DFT results

HSE06 gives La4PSbAs2 in Cmmm (-1.5% biaxial strain in the (001) plane) an average DOS within approximately ±0.2 eV of the Fermi level of 0.045 states/eV per atom. MS1 gives Nb3MoN2 in P3m1 a volume of 13 A^3/atom. LDA gives Cd3PbS3Se in P4/mmm a volume of 21 A^3/atom. HSE06 predicts that orthorhombic V5ZnC2 (vanadium zinc carbide) in Immm, no. 71 has a computed bandgap energy of 0.0 eV. PBEsol+DMFT predicts that tetragonal intermetallic IrCo2Ni2 in P4/n, no. 85 has a maximum dynamically screened moment of a d shell in the paramagnetic state of 0.772 μB, a largest instantaneous d-shell magnetic moment of 1.639 μB and a m*/m_band of 1.956. MS2 gives W3MoO12 in I4mm (remark: doubtful) a reciprocal of the direction-averaged inverse hole effective mass of 1.608 m0. HSE06 gives triclinic Mg2MnTeO6 in P1, no. 1 (magnetic ordering: UUD) a largest local magnetic moment (spin contribution) of 4.552 μB and a ΔE vs. the calculation with initially parallel spins of -5.683 meV per Mn atom. LDA predicts that monoclinic intermetallic Rh2CuAl in P2/m, no. 10 has an average DOS within approximately ±0.2 eV of the Fermi level of 0.620 states/eV per atom. r²SCAN predicts that tetragonal LiScPdGe (lithium scandium palladium germanide) in P4/nmm, no. 129 (remark: doubtful) has an average DOS within approximately ±0.4 eV of the Fermi level of 0.377 states/eV per atom. BEEF-vdW gives tetragonal intermetallic Pt6AgAuZn4 in I4/mmm, no. 139 an average DOS within approximately ±0.4 eV of the Fermi level of 0.305 states/eV per atom. TASK predicts that tetragonal intermetallic Ca2NiAu3Ga4 in P-4m2, no. 115 ((100) in-plane biaxial strain of +3.6%) (remark: doubtful) has an average DOS within approximately ±0.2 eV of the Fermi level of 0.438 states/eV per atom. r²SCAN predicts that Ca2TeF2 in P-3m1 (-1% biaxial strain in the (11-20) plane) has an E(ε) − E(0) of 1.375 meV/atom and a mean in-plane stress (negative in compression) of -1.067 GPa.